{"compound": "Ag5Au4Zn intermetallic", "space_group": "P-1", "method": "r²SCAN", "formation energy from the elements [eV atom⁻¹]": -0.09}
{"compound": "Sr2CuAsP", "space_group": "Pmmn", "method": "r2SCAN+rVV10", "reflectivity at 450 nm [%]": 37, "reflectivity at 550 nm [%]": 28, "reflectivity at 633 nm [%]": 22, "reflectivity at 650 nm [%]": 21}
{"compound": "Sc4AuGeC2", "space_group": "P-6m2", "method": "r²SCAN", "total magnetic moment per atom [μB/atom]": 0.08}
{"compound": "ScZrNi2Sb2", "space_group": "I-42d", "method": "r²SCAN", "DOS at the Fermi level (SOC included) [per eV per atom]": 0.40}
{"compound": "Hf2Ti3N4", "space_group": "P-3m1", "method": "r²SCAN", "Hf 5d partial density of states at the Fermi level per eV per Hf atom": 0.25, "Ti 3d partial density of states at the Fermi level per eV per Ti atom": 0.79, "N 2p partial density of states at the Fermi level per eV per N atom": 0.090}
{"compound": "MnIr3", "space_group": "I4/mmm", "method": "r²SCAN", "DOS at the Fermi level (SOC included) [per eV per atom]": 0.79, "SOC-corrected cohesive energy [eV atom⁻¹]": 5.85}
{"compound": "Ti3MnRu4 intermetallic", "space_group": "P4/mmm", "method": "r²SCAN", "formation energy from the elements [eV atom⁻¹]": -0.65}
{"compound": "Rb2PdWS4 (rubidium palladium tungsten sulfide)", "space_group": "Fddd", "method": "r2SCAN+rVV10", "energy spacing of the two uppermost valence bands [eV]": 0.23}